Nb-Ru compound NbRu3 in I4/mmm, no. 139, uniaxial [001] strain of -1.2% | r²SCAN+rVV10 | volume per atom: 14.4 Å³ per atom
InScN2 in P-6m2 | DFT (r2SCAN) | volume per atom: 14.2 Å³ per atom
Y-Pt-Al compound YPt2Al in P63/mmc, no. 194 | BLYP | volume per atom: 19.9 Å³ per atom
Pb5CdSeTe5 in P3m1, no. 156 | DFT (r2SCAN) | volume per atom: 32.7 Å³ per atom
Ta-Ti-Pt-Al compound TaTiPtAl3 in P-3m1, no. 164, P-3m1 ordering, 62% unlike pairs | PET-MAD-S 1.6 (machine-learned potential) | volume per atom: 15.4 Å³ per atom
molybdenum chloride (MoCl6) in P-31m, no. 162, at 1 GPa | PET-OMat-S+D3(BJ) (machine-learned potential) | volume per atom: 23.4 Å³ per atom
C2HgN2Se2 in P21/c, no. 14 | rVV10 | volume per atom: 21.5 Å³ per atom
Ni2In-type MnFeGe in P63/mmc, no. 194 | DFT (PBEsol) | volume per atom: 11.7 Å³ per atom
Ge6Si3C in R3m, no. 160, biaxially strained by +1.2% in the (0001) plane | DFT (r2SCAN) | volume per atom: 20.2 Å³ per atom
cobalt nickel silicide (CoNiSi4) in Pmmn, no. 59, biaxially strained by -1.5% in the (100) plane | DFT (PBEsol) | volume per atom: 12.4 Å³ per atom
Sm-Pt-Zn compound SmPt2Zn2 in P4/mmm, no. 123 | DFT (r2SCAN) | volume per atom: 19.2 Å³ per atom
indium gallium antimonide (In3GaSb4) in R-3m, no. 166 | DFT (r2SCAN) | volume per atom: 27.1 Å³ per atom
cadmium zinc oxide (CdZn3O4) in P-4m2, no. 115 | r²SCAN-L | volume per atom: 13.0 Å³ per atom
Ca-Ag-Bi compound CaAgBi in P63/mmc, no. 194 | rev-vdW-DF2 | volume per atom: 27.7 Å³ per atom
silicon monoselenide (SiSe) in P63mc, no. 186 | BEEF-vdW | volume per atom: 27.7 Å³ per atom
Pt3SnSb2 in Cmcm | DFT (r2SCAN) | volume per atom: 20.6 Å³ per atom